HSE06-D3(BJ)//r2SCAN+rVV10 predicts that the reaction Sn-O-H* + Ti(OMe)4 → Sn-O-Ti(OMe)3* + MeOH (next cycle's ligand exchange; following O-H* + SnCl4 → O-SnCl3* + HCl and then O-SnCl3* + H2O → O-SnCl2(OH)* + HCl and then O-SnCl2(OH)* + H2O → O-SnCl(OH)2* + HCl and then O-SnCl(OH)2* + H2O → O-Sn(OH)3* + HCl; the grafted Sn is bonded to one O and one OH of the surface) on hydroxylated α-cristobalite SiO2(101) (single silanols, 4.9 OH/nm²) (slab area 1.63 nm² per cell) (remark: the starting surface has a lower form) has a theoretical E_LUMO − E_HOMO of the thin slab before the step (surface states counted) of 6.18 eV, a pre-reaction HOMO level of the slab relative to E_vac of -8.82 eV and an E_LUMO − E_vac of the slab before reaction of -2.64 eV.
rev-vdW-DF2 gives an ordered monolayer of the carboxylic acid C7HF5O2 (R-COOH → RCOO* + H*, R = pentafluorophenyl, H* on a surface anion) on bare GaN(10-10) (4.06 molecules per nm², 2 per cell) (remark: this kind of calculation missed its lab check; such tilts were far too large) an avg. tail tilt vs. surface normal of 22.5 degrees.
r2SCAN molecular dynamics predicts that the recoil ejection of Zn from the surface of rearranged form of fluorinated wurtzite ZnO(10-10), with F (kick along the outward normal to the Zn atom, which has 4 Zn-F and 1 Zn-O bonds to the surface and lies 1.34 Å below the highest atom, 1.34 nm² cell at 0 K, one trajectory after a recoil of 4.854 eV, the departing fragment being the kicked atoms with any ligands that hung on them, less any that have broken away) (remark: may be off, as the trajectory didn't conserve energy well) has a restoring (binding) force on the ejecting fragment at 15.32 fs of 3.61 eV/Å, a restoring (binding) force on the ejecting fragment at 33 fs of 1.43 eV/Å, a restoring (binding) force on the ejecting fragment at 50.99 fs of 1.03 eV/Å, a restoring (binding) force on the ejecting fragment at 74.99 fs of 1.22 eV/Å, a restoring (binding) force on the ejecting fragment at 104.99 fs of 1.81 eV/Å and a restoring (binding) force on the ejecting fragment at 152.99 fs of 1.18 eV/Å.
PBEsol ΔSCF on r2SCAN geometries predicts that Be on In's site next to Se on P's site in zinc-blende InP (space group F-43m) (charge 0, atom: Be with 3 P at 2.21 Å and 1 Se at 2.47 Å, part of the defect) (remark: such values missed their lab check, which had only other elements; one k-point can split like atoms by about 0.3 eV) has a Be 1s binding energy minus that of beryllium substituting for indium in charge state -1 of 0.60 eV.
hybrid DFT (HSE06) gives Os_Hf in monoclinic hafnium(IV) oxide (q = -3, S = 1/2, approximately C1 symmetry) (remark: this charge is never the stable one) a sum of Hf atomic spin populations of -0.04 electrons, a sum of O atomic spin populations of 0.15 electrons and a sum of Os atomic spin populations of 0.89 electrons.
r2SCAN on r2SCAN+rVV10 geometries predicts that a C atom (in C7H12NOZr; bonded to H, 2 C and Zr; one of 5 alike) of the adsorbed product of the step O-Zr(C5H5)(NMe2)2* + H2O → O-Zr(C5H5)(NMe2)(OH)* + HNMe2 (earlier: ZrCp(NMe2)3 binds at O-H and loses NMe2 as HNMe2) on hexagonal La2O3(0001) hydroxylated to 10.0 OH groups/nm² (coverage = 0.83/nm2) (remark: one of several forms of this termination; the surface is metastable, as it has a lower form; the product may have lower forms) has a Bader charge on C in the ground state of -0.15 e and a range of initial-state C 1s core-level shifts among like atoms (max − min) of 0.08 eV.
optB88-vdW//rev-vdW-DF2 gives the reaction Ru(CH2CHCHCH2)(PhEt)* → Ru(CH2CHCHCH)(PhEt)* + H* on Ru(10-15) precovered with 5.9 CO per nm² (1.69 nm² cell, PhEt: ethylbenzene) (remark: the same calculation in rev-vdW-DF2 missed its lab check on clean surfaces' barriers; any barrier to entering the layer is left out) a transition-state energy relative to the gas-phase reactant of -3.26 eV.
LDA on r2SCAN+rVV10 geometries predicts that a freestanding (-111)-oriented monoclinic Hf0.5Zr0.5O2 (P21/c) thin film with a thickness of 5 cation layers (alternating planes of hafnium and zirconium, uptake of 4 HF per 44 Å² cell on each face) (remark: not checked against measurements; sensitive to the arrangement of H) has a size of the vacuum-level shift from one face to the other of 0.03 eV.